DFT results

Ru3ZnAl4 (Pmmm)
functional: WC
remark: doubtful: it includes the strain energy of another functional's geometry
formation energy from the elements: -0.55 eV atom⁻¹